| crystal | symmetry | case | functional | remark | result |
|---|---|---|---|---|---|
| gas-phase reaction Ru3F15 → 3 RuF5 | - | - | r2SCAN+rVV10//PBE0-D3(BJ) | not checked against measurements; a ground state's spin is unsure | dissociation enthalpy at 298 K 340.6 kJ/mol |
| a 5-layer stack of BN in Ab Ca Ab Ca Ab stacking | - | sites lettered from the bottom, anions in capitals | rev-vdW-DF2 with spin-orbit coupling | not checked against measurements | mean electrostatic potential at layer 2's atoms minus layer 1's (from the bottom) -102.9 mV; mean electrostatic potential at layer 3's atoms minus layer 2's (from the bottom) 131.7 mV; mean electrostatic potential at layer 4's atoms minus layer 3's (from the bottom) -131.7 mV; mean electrostatic potential at layer 5's atoms minus layer 4's (from the bottom) 102.9 mV |
| clean (110) facet of W | - | reaction Hthd → thd* + H* (by O-H scission; Hthd = 2,2,6,6-tetramethyl-3,5-heptanedione (enol)), in-plane cell area 1.48 nm², pressure of the gas 10 Pa | transition-state theory on r2SCAN+rVV10 | this method missed its lab check on sticking probabilities; with estimated vibrations | log10 of the prefactor of the reaction from the adsorbed state in s⁻¹ (250 °C) 12.9; log10 of the rate constant of the reaction from the adsorbed state in s⁻¹ (250 °C) 4.9 |
| reaction AlH2(iPr-amd)* → AlH(iPr-amd)* + H* on Al-terminated θ-CuAl2(001) | - | iPr-amd: N,N'-diisopropylacetamidinate | rev-vdW-DF2 | this method missed its lab check | activation barrier from the adsorbed reactant 0.58 eV; energy of the transition state relative to the gas-phase reactant -1.28 eV |
| a proton bound to O at the 180° domain wall on (100) in tetragonal PbTiO3 | - | with a and b clamped to SrTiO3, charge +1, defect at (0, 0.5, 0.5) of the non-polar parent's cell, one defect per 65 Å² of wall, wall moving held flat | HSE06 on r2SCAN+rVV10 geometries | not checked against measurements; may not be converged with the cell's length | barrier for the same area of wall without the defect 0.402 eV |
| low-density a-InGaZnO4 (5.53 g/cm³) with interstitial H | - | EF at CBM, ½H2 as reference state, 168-atom structure no. 2 | HSE | a learned potential made the glass; not checked against measurements | formation energy at the most stable site (charge +1) -1.02 eV; formation energy at the most stable site (charge -1, counting only the hydride at -1) 0.75 eV |
| uncovered (111) face of copper | - | surface Cu atom (bonded to 9 Cu, and to Br and Zr of the adsorbate; 0.1 Å above the adsorbate-free surface's top heavy atom; one of 2 alike) beside intact adsorbed ZrBr4, at a coverage of 1.14/nm² | PBEsol ΔSCF on r2SCAN+rVV10 geometries | its lab check passed, but had no case like this | core-level Cu 2p3/2 binding energy (from the Fermi level, calibrated to one measured line) 932.64 eV; core-level Cu 2p3/2 binding-energy shift (relative to the substrate's own line) -0.17 eV |
| gaseous CF2ClI | - | name: chlorodifluoroiodomethane | binary-encounter-Bethe (BEB) theory on Hartree-Fock orbitals with an ωB97M-V threshold | not checked against measurements | total electron-impact ionization cross section at 12 eV 0.503 Å²; total electron-impact ionization cross section at 15 eV 1.74 Å²; total electron-impact ionization cross section at 20 eV 3.90 Å²; total electron-impact ionization cross section at 30 eV 7.11 Å²; total electron-impact ionization cross section at 50 eV 9.90 Å²; total electron-impact ionization cross section at 70 eV 10.6 Å² |
| amorphous In-Ga-Zn oxide (In:Ga:Zn = 2:1:1) | - | O atom (bonded to 4 In; 3.04 Å from the defect) at interstitial H (charge -1; as a hydroxyl; nearest metals In at 2.4 Å, In at 2.6 Å, Zn at 2.6 Å, In at 2.6 Å and In at 3.3 Å) | r²SCAN | not checked against measurements; a learned potential made the glass; it may ionize in a larger cell; metals trap two of the electrons, and in HSE06 such forms are almost never as stable as charge +1; without the cell's charged background, about 0.2 eV higher per unit of positive charge; with the core hole its sign may differ | initial-state O 1s binding-energy shift (relative to its element's mean in the defect-free film) 0.03 eV; initial-state O 1s binding-energy shift (relative to the same atom without the defect) -0.30 eV |
| pair of neutral Ag and Cd atoms in vacuum | - | lowest electronic state found, head-on collision, vs. center-of-mass energy | scalar-relativistic ωB97M-V | not checked against measurements | distance of closest approach (at 1 eV) 2.167 Å; distance of closest approach (at 3 eV) 1.996 Å; distance of closest approach (at 10 eV) 1.754 Å; distance of closest approach (at 30 eV) 1.509 Å; distance of closest approach (at 100 eV) 1.225 Å; distance of closest approach (at 300 eV) 0.961 Å |
| reaction Co(iPr-dad)2* → Co(CH3CH(CH3)NCHCNCH(CH3)CH3)(iPr-dad)* + H* on Si-terminated CoSi2(111) | - | iPr-dad: 1,4-diisopropyl-1,4-diazabutadiene | harmonic transition-state theory on r2SCAN+rVV10//rev-vdW-DF2 | the same calculation in rev-vdW-DF2 missed its lab check on barriers | log10 of the forward rate constant in s⁻¹ (200 °C) 5.4; log10 of the forward rate constant in s⁻¹ (300 °C) 6.7; log10 of the forward rate constant in s⁻¹ (400 °C) 7.6; log10 of the reaction probability per collision from the gas (300 °C) -1.7 |
| interstitial H at the Si-terminated CoSi2(111)/Ta-terminated WC-type TaN(0001) coincidence interface | - | one solute per 0.86 nm² of interface, lattice-matched at 7:12 surface cells with a 10.9° twist, mismatch strain of -2.2% and -2.2% taken up by TaN | RPBE | the same calculation in r2SCAN missed its lab check; an idealized interface, with no sites tried inside the TaN; the conductor would break within itself first | Rice-Wang change in the work of separation per solute atom (negative if embrittling) (solute on the CoSi2 fracture surface) -0.09 eV |
| monoclinic HfO2 | - | substitutional Si on the Hf site (Si(Hf)), charge +1, C1 symmetry, atom: the defect's Si, with 5 O as neighbours | r²SCAN | - | single-atom (Einstein) wavenumber (stiffest axis, with all other atoms held) 512 cm-1; single-atom (Einstein) wavenumber (middle axis, with all other atoms held) 472 cm-1; single-atom (Einstein) wavenumber (softest axis, with all other atoms held) 438 cm-1 |
| amorphous oxide of Ga and Zn in the atomic ratio 5:1 | - | Ga atom (neighbours O at 1.86, 1.86, 1.88 and 1.89 Å; nearest metal Ga at 3.09 Å; 4.24 Å from the defect) at an O vacancy (charge +1; the missing O was bonded to 2 Ga and 2 Zn; nearest metals Ga at 1.8 Å, Zn at 2.0 Å, Zn at 2.2 Å, Ga at 2.3 Å and Ga at 3.2 Å) | r²SCAN | a learned potential made the glass; this form is never the stable one in HSE06 | net s spin on the atom (in its PAW sphere) 0.004 electrons; net p spin on the atom (in its PAW sphere) 0.002 electrons; net d spin on the atom (in its PAW sphere) 0.001 electrons |
| gaseous Co(CO)2(NO)(PH3) | - | name: dicarbonyl(nitrosyl)(phosphine)cobalt | ωB97M-V//ωB97X-D3(BJ) | not checked against measurements; spin-contaminated | vertical ionization energy 7.95 eV; adiabatic ionization energy 7.04 eV; adiabatic electron affinity 0.73 eV; anion vertical detachment energy 1.37 eV |
| gas-phase reaction Zr(NMe2)(OMe)3 → ZrH(OMe)3 + MeN=CH2 | - | - | ωB97M-V//PBE0-D3(BJ) | not checked against measurements | reaction enthalpy at 298 K 182.5 kJ/mol; Gibbs energy of reaction at 298 K and 1 bar 136 kJ/mol; Gibbs energy of reaction at 500 K and 1 bar 102 kJ/mol; Gibbs energy of reaction at 700 K and 1 bar 68 kJ/mol |
| solid In(iPr-amd)3 | - | molecular crystal, space group R3, 1 formula unit per primitive cell, an ordered model of a disordered crystal | r2SCAN-D4//rev-vdW-DF2 | the same calculation in rev-vdW-DF2 missed its lab check on differences between like compounds | static sublimation energy (no vibrations) 119.5 kJ/mol; sublimation enthalpy at 298 K 116.8 kJ/mol; D4 dispersion part of the static sublimation energy 92.4 kJ/mol |
| Hf2CuGe4 | Cmcm | r²SCAN meta-GGA geometry, axes labelled b, a, c from longest to shortest | LAK + Boltzmann transport with a constant relaxation time | the same calculation in r2SCAN missed its lab check on Hall coefficients for a constant mean free path; a component's sign depends on the scattering that is assumed; so anisotropic that a polycrystal's value can lie far from the mean | ordinary weak-field Hall coefficient at 295 K (negative if electron-like) (field along a) 9.97 ×10⁻¹⁰ m³/C; ordinary weak-field Hall coefficient at 295 K (negative if electron-like) (field along b) -0.817 ×10⁻¹⁰ m³/C; ordinary weak-field Hall coefficient at 295 K (negative if electron-like) (field along c) 8.38 ×10⁻¹⁰ m³/C; ordinary weak-field Hall coefficient at 295 K (negative if electron-like) (averaged over directions) 5.84 ×10⁻¹⁰ m³/C |
| clean Si(001) 2×1 | - | reaction BH3(g) → BH2* + H* (dissociative adsorption; BH2 goes to the C atom and H to the Si atom) at the two atoms of one dimer (bare Si and bare C), 2.36 nm² supercell | r2SCAN+rVV10 | - | zero-point correction to the reaction energy (from the separated reactants to the product) 0.10 eV |
| adsorbed O atom on suspended single-layer penta-PdSe2 | - | - | rev-vdW-DF2 | - | most stable charge with Fermi level in mid gap 0.00 e |
| amorphous In-Ga-Zn-O (In:Ga:Zn = 1:4:1) | - | O atom (neighbours Ga at 1.86 Å (which has 4 O), Ga at 1.88 Å (4 O), Zn at 1.99 Å (3 O); 2.93 Å from the defect) at an O vacancy holding one H (charge +1; as H on metal; the missing O was bonded to 1 In and 2 Ga; nearest metals Zn at 2.0 Å, In at 2.3 Å, Ga at 2.7 Å, Ga at 3.1 Å and Ga at 3.4 Å) | LAK on r2SCAN geometries | such values missed their lab check; a learned potential made the glass; includes a lasting rearrangement of the glass | quadrupole coupling C_Q of ¹⁷O 4.26 MHz; field-gradient asymmetry η 0.32 |
| the second transition state in the aqueous cleavage of the Si-O bond of Si(CH3)2(OH)-OSiH3 (a cluster model of a low-k organosilicate) by HF2⁻ | - | 3 further explicit waters, etchant at 1 mol/L, associative path; at this point: Si-O breaks and H transfer | ωB97M-V/SMD//B3LYP-D4 | - | Si-O Wiberg bond order (bond to the leaving group) 0.30; intrinsic atomic orbital charge on the central Si 1.71 e; intrinsic atomic orbital charge on the leaving O -0.94 e |
| O3 on NH2/OH/NH-terminated amorphous Si2N2O (1.7/3.4/3.4 groups per nm²) | - | coverage 0.85 per nm², reacted: split into O2 (on Si) and NOH2 (with NH2 from the surface, unbound), 1 O-O bond opened | HSE06-D3//r2SCAN+rVV10 | not checked against measurements; one small patch, and a learned potential made the glass; the surface is metastable, as it has a lower form; other products may be lower | reactive adsorption energy from the gas (negative if exothermic) -1.57 eV |
| CH3CH2CH2(ads) → CH3CHCH2(ads) + H(ads) on hexagonal MoSi2(10-11) (Si termination) | - | - | harmonic transition-state theory on optB88-vdW//rev-vdW-DF2 | the same calculation in rev-vdW-DF2 missed its lab check on barriers; the surface itself rearranges; the barrier may be too low, as DFT didn't follow the whole path | log10 of the forward rate constant in s⁻¹ (200 °C) -0.2; log10 of the forward rate constant in s⁻¹ (300 °C) 1.9; log10 of the forward rate constant in s⁻¹ (400 °C) 3.5; log10 of the backward rate constant in s⁻¹ (300 °C, per site at unit coverages) 0.5 |